Simulation summary

MgLa2Pt3Sn4 in P-4m2, neutral Mg-on-Sn antisite (site 3 of 3), 30-atom cell by DFT (r2SCAN) → average outward displacement of the defect's nearest neighbors -0.118 Å, maximum change in position of a host atom 0.227 Å
AgAuAl2O4 in P-6m2, neutral Ag-on-Al antisite defect (AgAl), periodic cell with 32 atoms by DFT (r2SCAN) → average outward displacement of the defect's nearest neighbors 0.184 Å, maximum change in position of a host atom 0.195 Å
Cd2HgSeTe2 in Cm, neutral Cd-on-Hg antisite defect (CdHg), periodic cell with 36 atoms by DFT (r2SCAN) → average outward displacement of the defect's nearest neighbors -0.012 Å, maximum change in position of a host atom 0.022 Å
ordered Mg0.5Cd0.5Se0.75Te0.25 in R3m, neutral Te-on-Cd antisite defect (TeCd) (next to 1 Se and 3 Te), periodic cell with 32 atoms by DFT (r2SCAN) → average outward displacement of the defect's nearest neighbors 0.151 Å, maximum change in position of a host atom 0.542 Å
TiMnRh2 in P4/mmm, neutral Ti vacancy defect (VTi), periodic cell with 32 atoms by DFT (r2SCAN) → average outward displacement of the defect's nearest neighbors 0.017 Å, maximum change in position of a host atom 0.099 Å
MgPd2Ga in P4/mmm, neutral Ga vacancy defect (VGa), periodic cell with 32 atoms by DFT (r2SCAN) → average outward displacement of the defect's nearest neighbors 0.018 Å, maximum change in position of a host atom 0.118 Å
ordered Ga0.8Al0.2P0.6Sb0.4 in Cm, neutral P vacancy defect (VP) (next to 1 Al and 3 Ga), periodic cell with 30 atoms by DFT (r2SCAN) → average outward displacement of the defect's nearest neighbors -0.141 Å, maximum change in position of a host atom 0.565 Å
ordered HfGa0.5Al1.5 in R-3m, neutral Al-on-Ga antisite defect (AlGa), periodic cell with 24 atoms by DFT (r2SCAN) → average outward displacement of the defect's nearest neighbors 0.003 Å, maximum change in position of a host atom 0.009 Å
Nb3Ru5B2 in P4/mbm, neutral Nb-on-Ru antisite defect (NbRu) (4-fold site), periodic cell with 40 atoms by DFT (r2SCAN) → average outward displacement of the defect's nearest neighbors 0.062 Å, maximum change in position of a host atom 0.062 Å
Sn3GeSi6 in Cm, neutral Sn vacancy (site 3 of 3), 30-atom cell by DFT-PBEsol → average outward displacement of the defect's nearest neighbors -0.744 Å, maximum change in position of a host atom 2.342 Å
Fe5Co3Pt8 in Pm, neutral Co-on-Fe antisite defect (CoFe) (site 4 of 5), periodic cell with 32 atoms by DFT-PBEsol → average outward displacement of the defect's nearest neighbors -0.010 Å, maximum change in position of a host atom 0.028 Å
V2AuS4 in Imm2, neutral S vacancy (4-fold site), 35-atom cell by DFT (r2SCAN) (remark: doubtful) → average outward displacement of the defect's nearest neighbors -0.449 Å, maximum change in position of a host atom 1.763 Å
GdRu3B2 in P6/mmm, neutral Gd vacancy defect (VGd), periodic cell with 36 atoms by DFT-PBEsol → average outward displacement of the defect's nearest neighbors -0.015 Å, maximum change in position of a host atom 0.399 Å
TiCo2Al3 in P4/mmm, neutral Ti-on-Co antisite defect (TiCo), periodic cell with 24 atoms by DFT (r2SCAN) → average outward displacement of the defect's nearest neighbors 0.119 Å, maximum change in position of a host atom 0.146 Å
SrAuAl4Ge2 in R-3m, neutral Au-on-Ge antisite defect (AuGe), periodic cell with 32 atoms by DFT (r2SCAN) → average outward displacement of the defect's nearest neighbors 0.031 Å, maximum change in position of a host atom 0.082 Å
Pt9InSn2 in P4/mmm, neutral Sn vacancy, 24-atom cell by DFT (r2SCAN) → average outward displacement of the defect's nearest neighbors -0.050 Å, maximum change in position of a host atom 0.094 Å
TiVO3 in R32, neutral O vacancy defect (Va(O)) (site 2 of 2), periodic cell with 40 atoms by DFT (r2SCAN) → average outward displacement of the defect's nearest neighbors -0.022 Å, maximum change in position of a host atom 0.087 Å
Nb4CoAs in P4/mcc, neutral As-on-Nb antisite defect (AsNb), periodic cell with 24 atoms by DFT (r2SCAN) → average outward displacement of the defect's nearest neighbors 0.024 Å, maximum change in position of a host atom 0.120 Å
Hf4VC5 in I4/mmm, neutral vanadium vacancy defect (Va(V)), periodic cell with 50 atoms by DFT (r2SCAN) → average outward displacement of the defect's nearest neighbors 0.201 Å, maximum change in position of a host atom 0.277 Å
EuMoO4Cl in C2/m, neutral Eu vacancy defect (VEu), periodic cell with 28 atoms by DFT-PBEsol → average outward displacement of the defect's nearest neighbors -0.035 Å, maximum change in position of a host atom 2.236 Å
ScIn2S4 in Imma, neutral Sc vacancy defect (VSc), periodic cell with 28 atoms by DFT (r2SCAN) → average outward displacement of the defect's nearest neighbors 0.029 Å, maximum change in position of a host atom 0.214 Å
Cd5ZnS4Se2 in P3m1, neutral S vacancy defect (VS) (site 4 of 4), periodic cell with 36 atoms by DFT (r2SCAN) → average outward displacement of the defect's nearest neighbors -0.418 Å, maximum change in position of a host atom 0.789 Å
Ca3In4Ge2 in P31m, neutral In vacancy defect (VIn) (9-fold site), periodic cell with 27 atoms by DFT (r2SCAN) → average outward displacement of the defect's nearest neighbors -0.197 Å, maximum change in position of a host atom 0.247 Å
Sn2Si9C in P3m1, neutral Si-on-Sn antisite defect (SiSn) (next to 3 C and 1 Si), periodic cell with 36 atoms by DFT (r2SCAN) → average outward displacement of the defect's nearest neighbors -0.282 Å, maximum change in position of a host atom 0.302 Å
AgMnTiS4 in Imma, neutral Ti-on-Mn antisite, 28-atom cell by DFT-PBEsol → average outward displacement of the defect's nearest neighbors 0.063 Å, maximum change in position of a host atom 0.093 Å
UCoGa5 in P4/mmm, neutral U-on-Co antisite, 28-atom cell by DFT-PBEsol (remark: doubtful) → average outward displacement of the defect's nearest neighbors 0.193 Å, maximum change in position of a host atom 0.384 Å
Ti4CuAl in P4/mmm, neutral Ti-on-Cu antisite defect (TiCu), periodic cell with 24 atoms by DFT (r2SCAN) → average outward displacement of the defect's nearest neighbors 0.026 Å, maximum change in position of a host atom 0.057 Å
YMnSi in Pnma, neutral Y vacancy defect (VY), periodic cell with 24 atoms by DFT (r2SCAN) → average outward displacement of the defect's nearest neighbors -0.012 Å, maximum change in position of a host atom 0.076 Å
RuCu3Zn4 in P4/mmm, neutral Ru-on-Zn antisite, 32-atom cell by DFT (r2SCAN) → average outward displacement of the defect's nearest neighbors 0.000 Å, maximum change in position of a host atom 0.127 Å
SnPtS3Te in P3m1, neutral Te vacancy defect (VTe), periodic cell with 24 atoms by rev-vdW-DF2 → average outward displacement of the defect's nearest neighbors -0.202 Å, maximum change in position of a host atom 0.378 Å
PbPo (lead polonide) in Fm-3m, neutral Pb vacancy defect (VPb), periodic cell with 32 atoms by DFT (r2SCAN) → average outward displacement of the defect's nearest neighbors -0.016 Å, maximum change in position of a host atom 0.039 Å
ordered MoSSe0.5Te0.5 in P-6m2, neutral Se-on-S antisite defect (SeS) (site 2 of 2), periodic cell with 36 atoms by r²SCAN+D3(BJ) → average outward displacement of the defect's nearest neighbors 0.044 Å, maximum change in position of a host atom 0.048 Å